Sb2TaNbS8, sheet / GGA-PBEsol (remark: doubtful: it includes the strain energy of another functional's geometry) / ΔE$_{mix}$ vs. isostructural 2D SbNbS$_{4}$ and 2D SbTaS$_{4}$ -0.745 meV atom⁻¹